We ran r2SCAN+rVV10 on one H2O molecule in organosilicate glass (SiCOH) with two methyl groups to three Si (modelled as Si27C18O45H54) (at one cell's bottleneck, in a ring of 12 Si and 12 O atoms, centred 2.22 Å from the nearest atom of the undisturbed glass, closest contact H to H 1.95 Å) (remark: not checked against measurements; the glass is a bond-switching model; a lower path may be missing) and found that its permeation barrier (highest point on the lowest-barrier path through the glass, relative to the free gas) is 0.03 eV, its diffusion activation energy ED (maximum along the most favourable pathway through the glass, measured from the most stable site) is 0.53 eV and its zero-point energy (ZPE) correction to the energy barrier for permeation is 0.08 eV.
When one He atom in borosilicate glass (Si₃₀B₈O₇₂ model, Si:B = 15:4) (at one cell's bottleneck, in a ring of 8 Si and 8 O atoms, centred 2.14 Å from the nearest atom of the undisturbed glass, closest contact He to O 2.36 Å) is calculated with r2SCAN on r2SCAN+rVV10 geometries (remark: not checked against measurements; the glass is a bond-switching model), the permeation barrier (highest point on the lowest-barrier path through the glass, relative to the free gas) is 0.24 eV and the diffusion activation energy ED (maximum along the most favourable pathway through the glass, measured from the most stable site) is 0.24 eV.
When one NH3 molecule in amorphous SiO2 with one OH group to six Si (modelled as Si36O75H6) (at one cell's bottleneck, centred 2.04 Å from the nearest atom of the undisturbed glass, closest contact H to O 2.18 Å) is calculated with r2SCAN on r2SCAN+rVV10 geometries (remark: not checked against measurements; the glass is a bond-switching model; one of the path's saddles is unconfirmed, so the barrier may be too low; a lower path may be missing), the permeation barrier (highest point on the lowest-barrier path through the glass, relative to the free gas) is 0.10 eV and the diffusion activation energy ED (maximum along the most favourable pathway through the glass, measured from the most stable site) is 0.74 eV.
We ran r2SCAN+rVV10 on one N2 molecule in amorphous phase of GeSe (remark: not checked against measurements; a learned potential made the glass; in some cells a lower path may be missing, or the top is approximate, as no saddle converged, or the barrier is only a lower bound for its path) and found that its median permeation barrier over 5 cells (highest point on the lowest-barrier path through the glass, relative to the free gas) is 1.47 eV, its zero-point-corrected permeation barrier (maximum along the most favorable pathway through the glass, referenced to the isolated gas-phase species, median of 5 simulation cells) is 1.51 eV, its overall diffusion barrier along the optimal minimum-energy path (MEP) through the glass, referenced to the lowest-energy site (5-cell median) is 1.45 eV and its E_top − E_site for diffusion, ZPE included (highest point of the easiest path through the glass above the lowest-energy site, 5-cell median) is 1.46 eV.